Computed values

Compound, Space group, Method, Result
PaC₂ (protactinium dicarbide), #139, r2SCAN, Pa 6d partial density of states at the Fermi level per eV per Pa atom 0.38; Pa 5f partial density of states at the Fermi level per eV per Pa atom 1.39; C 2p partial density of states at the Fermi level per eV per C atom 0.29
HoCuIn, #189, r2SCAN, Ho 5d partial density of states at the Fermi level per eV per Ho atom 0.55; Cu 3d partial density of states at the Fermi level per eV per Cu atom 0.061; In 5s partial density of states at the Fermi level per eV per In atom 0.019; In 5p partial density of states at the Fermi level per eV per In atom 0.27
MnCo₂PtN, #123, r2SCAN, Mn 3d partial density of states at the Fermi level per eV per Mn atom 0.28; Co 3d partial density of states at the Fermi level per eV per Co atom 0.85; Pt 5d partial density of states at the Fermi level per eV per Pt atom 0.28; N 2p partial density of states at the Fermi level per eV per N atom 0.18
BaNiCuAs2, I-4m2, r2SCAN, Ba 5d partial density of states at the Fermi level per eV per Ba atom 0.41; Ni 3d partial density of states at the Fermi level per eV per Ni atom 0.85; Cu 3d partial density of states at the Fermi level per eV per Cu atom 0.20; As 4s partial density of states at the Fermi level per eV per As atom 0.033; As 4p partial density of states at the Fermi level per eV per As atom 0.57